Within r2SCAN, BaMgPd₂ (Pmmn) is found to have a Ba 5p PDOS per atom integrated over occupied states of 6.0, a DOS-weighted average of E − E_F over occupied Ba 5p states of -13.70 eV, a Pd 4d PDOS per atom integrated over occupied states of 9.7 and a DOS-weighted average of E − E_F over occupied Pd 4d states of -2.58 eV.
Rb₂AuGaCl₆ (P1) was studied in r2SCAN+rVV10, where its Rb 4p PDOS per atom integrated over occupied states equals 6.0, its DOS-weighted average of E − E_VBM over occupied Rb 4p states equals -9.60 eV, its Au 5d PDOS per atom integrated over occupied states equals 9.6, its DOS-weighted average of E − E_VBM over occupied Au 5d states equals -1.47 eV, its Ga 4s PDOS per atom integrated over occupied states equals 0.9 and its DOS-weighted average of E − E_VBM over occupied Ga 4s states equals -8.73 eV.
La₄Ir₂Pt (I4̄2d) was studied in r2SCAN, where its Pt 5d PDOS per atom integrated over occupied states equals 9.0 and its DOS-weighted average of E − E_F over occupied Pt 5d states equals -3.55 eV.
Within r2SCAN, K₄As₂O₇ (C2/c) is found to have an O 2p PDOS per atom integrated over occupied states of 5.1 and a DOS-weighted average of E − E_VBM over occupied O 2p states of -1.58 eV.
Within r2SCAN, Ba2LuAuO6 (Fm-3m) is found to have a Ba 5p PDOS per atom integrated over occupied states of 5.9, a DOS-weighted average of E − E_VBM over occupied Ba 5p states of -10.35 eV, a Lu 5d PDOS per atom integrated over occupied states of 1.4, a DOS-weighted average of E − E_VBM over occupied Lu 5d states of -2.61 eV, a Lu 4f PDOS per atom integrated over occupied states of 14 and a DOS-weighted average of E − E_VBM over occupied Lu 4f states of -1.85 eV.
Sc4IrBi2 (I4/mcm) was studied in r2SCAN, where its Bi 6p PDOS per atom integrated over occupied states equals 4.0 and its DOS-weighted average of E − E_F over occupied Bi 6p states equals -2.22 eV.
In₁₁Sn (P6/mmm) was studied in r2SCAN, where its In 5s PDOS per atom integrated over occupied states equals 1.3, its DOS-weighted average of E − E_F over occupied In 5s states equals -4.53 eV, its In 5p PDOS per atom integrated over occupied states equals 1.7, its DOS-weighted average of E − E_F over occupied In 5p states equals -3.59 eV, its Sn 5s PDOS per atom integrated over occupied states equals 1.7 and its DOS-weighted average of E − E_F over occupied Sn 5s states equals -6.34 eV.
Ca₂IrGa₇ (P4̄m2) was studied in r2SCAN, where its Ir 5d PDOS per atom integrated over occupied states equals 8.2, its DOS-weighted average of E − E_F over occupied Ir 5d states equals -2.46 eV, its Ga 4s PDOS per atom integrated over occupied states equals 1.1, its DOS-weighted average of E − E_F over occupied Ga 4s states equals -7.00 eV, its Ga 4p PDOS per atom integrated over occupied states equals 2.3 and its DOS-weighted average of E − E_F over occupied Ga 4p states equals -3.63 eV.
weberite-type La₃TaO₇ (Cmcm) was studied in r2SCAN, where its O 2p PDOS per atom integrated over occupied states equals 4.8 and its DOS-weighted average of E − E_VBM over occupied O 2p states equals -1.70 eV.
Gd3AlO6 (Cmc21) was studied in r2SCAN, where its Gd 5d PDOS per atom integrated over occupied states equals 1.2, its DOS-weighted average of E − E_VBM over occupied Gd 5d states equals -2.38 eV, its Gd 4f PDOS per atom integrated over occupied states equals 7.1, its DOS-weighted average of E − E_VBM over occupied Gd 4f states equals -2.10 eV, its Al 3p PDOS per atom integrated over occupied states equals 0.7 and its DOS-weighted average of E − E_VBM over occupied Al 3p states equals -3.02 eV.
Within r2SCAN, Zn₇Ga₄Al (P3̄m1) is found to have a Zn 3d PDOS per atom integrated over occupied states of 10, a DOS-weighted average of E − E_F over occupied Zn 3d states of -7.93 eV, a Ga 4s PDOS per atom integrated over occupied states of 1.4, a DOS-weighted average of E − E_F over occupied Ga 4s states of -6.07 eV, a Ga 4p PDOS per atom integrated over occupied states of 2.6 and a DOS-weighted average of E − E_F over occupied Ga 4p states of -4.49 eV.
Ir₅BeGa₄ (P4/mmm) was studied in r2SCAN, where its Ir 5d PDOS per atom integrated over occupied states equals 8.1, its DOS-weighted average of E − E_F over occupied Ir 5d states equals -3.54 eV, its Ga 4s PDOS per atom integrated over occupied states equals 1.0, its DOS-weighted average of E − E_F over occupied Ga 4s states equals -8.76 eV, its Ga 4p PDOS per atom integrated over occupied states equals 2.1 and its DOS-weighted average of E − E_F over occupied Ga 4p states equals -5.58 eV.
Within r2SCAN+U, double perovskite La₂NiTiO₆ is found to have a Ti 3d PDOS per atom integrated over occupied states of 1.9, a DOS-weighted average of E − E_VBM over occupied Ti 3d states of -3.17 eV, an O 2p PDOS per atom integrated over occupied states of 4.9 and a DOS-weighted average of E − E_VBM over occupied O 2p states of -2.27 eV.
Within r2SCAN, La₂Ni₂SbAs (P6̄m2) is found to have an As 4p PDOS per atom integrated over occupied states of 3.8 and a DOS-weighted average of E − E_F over occupied As 4p states of -3.41 eV.
Cs₂MgU₂S₆ (C2/m) was studied in r2SCAN+rVV10, where its Cs 5p PDOS per atom integrated over occupied states equals 6.0, its DOS-weighted average of E − E_F over occupied Cs 5p states equals -9.52 eV, its U 6d PDOS per atom integrated over occupied states equals 2.4, its U 5f PDOS per atom integrated over occupied states equals 2.9, its DOS-weighted average of E − E_F over occupied U 5f states equals -1.21 eV and its S 3p PDOS per atom integrated over occupied states equals 4.7.
Within r2SCAN+rVV10, Hf2AsSe2 (R-3m) is found to have a Hf 5d PDOS per atom integrated over occupied states of 2.9, an As 4s PDOS per atom integrated over occupied states of 1.5, a DOS-weighted average of E − E_F over occupied As 4s states of -12.37 eV, an As 4p PDOS per atom integrated over occupied states of 3.9, a DOS-weighted average of E − E_F over occupied As 4p states of -4.44 eV and a Se 4p PDOS per atom integrated over occupied states of 4.4.
Within r2SCAN+rVV10, C₁₀H₁₈P₂Pb (C2/c) is found to have a Pb 6s PDOS per atom integrated over occupied states of 1.9, a DOS-weighted average of E − E_VBM over occupied Pb 6s states of -6.84 eV, a Pb 6p PDOS per atom integrated over occupied states of 1.7, a DOS-weighted average of E − E_VBM over occupied Pb 6p states of -1.63 eV, a C 2p PDOS per atom integrated over occupied states of 3.3 and a DOS-weighted average of E − E_VBM over occupied C 2p states of -5.44 eV.
Ba₂IrGaN (P4/mmm) was studied in r2SCAN+rVV10, where its Ga 4p PDOS per atom integrated over occupied states equals 2.4, its DOS-weighted average of E − E_F over occupied Ga 4p states equals -0.99 eV, its N 2p PDOS per atom integrated over occupied states equals 4.2 and its DOS-weighted average of E − E_F over occupied N 2p states equals -4.77 eV.
AgSc(SeO4)2 (R-3) was studied in r2SCAN, where its Ag 4d PDOS per atom integrated over occupied states equals 10, its DOS-weighted average of E − E_VBM over occupied Ag 4d states equals -0.72 eV, its Sc 3d PDOS per atom integrated over occupied states equals 1.1, its DOS-weighted average of E − E_VBM over occupied Sc 3d states equals -3.56 eV, its Se 4p PDOS per atom integrated over occupied states equals 1.4 and its DOS-weighted average of E − E_VBM over occupied Se 4p states equals -5.77 eV.
Within r2SCAN, MoPt₂Ge₂Si (Pmc2₁) is found to have a Mo 4d PDOS per atom integrated over occupied states of 5.6, a DOS-weighted average of E − E_F over occupied Mo 4d states of -2.88 eV, a Pt 5d PDOS per atom integrated over occupied states of 8.9, a DOS-weighted average of E − E_F over occupied Pt 5d states of -4.37 eV, a Ge 4s PDOS per atom integrated over occupied states of 1.4 and a DOS-weighted average of E − E_F over occupied Ge 4s states of -9.49 eV.
Within r2SCAN+rVV10, Ra5SiI5 (C2/m) is found to have a Si 3p PDOS per atom integrated over occupied states of 4.4, a DOS-weighted average of E − E_F over occupied Si 3p states of -1.30 eV, an I 5p PDOS per atom integrated over occupied states of 5.7 and a DOS-weighted average of E − E_F over occupied I 5p states of -5.23 eV.
Within r2SCAN, Pr2Co12P7 (P-6) is found to have a Pr 5d PDOS per atom integrated over occupied states of 2.7, a DOS-weighted average of E − E_F over occupied Pr 5d states of -3.40 eV, a Co 3d PDOS per atom integrated over occupied states of 7.9, a DOS-weighted average of E − E_F over occupied Co 3d states of -2.25 eV, a P 3p PDOS per atom integrated over occupied states of 3.7 and a DOS-weighted average of E − E_F over occupied P 3p states of -5.22 eV.
Within r2SCAN+U, Li₂NiCr(PO₄)₂ (P2₁/m) is found to have a Ni 3d PDOS per atom integrated over occupied states of 8.2, a DOS-weighted average of E − E_VBM over occupied Ni 3d states of -5.16 eV, a Cr 3d PDOS per atom integrated over occupied states of 4.4, a DOS-weighted average of E − E_VBM over occupied Cr 3d states of -2.01 eV, a P 3p PDOS per atom integrated over occupied states of 1.1 and a DOS-weighted average of E − E_VBM over occupied P 3p states of -8.36 eV.
dichromium boride (Cr₂B) (Pnma) was studied in r2SCAN, where its Cr 3d PDOS per atom integrated over occupied states equals 5.1, its DOS-weighted average of E − E_F over occupied Cr 3d states equals -2.77 eV, its B 2p PDOS per atom integrated over occupied states equals 2.6 and its DOS-weighted average of E − E_F over occupied B 2p states equals -4.08 eV.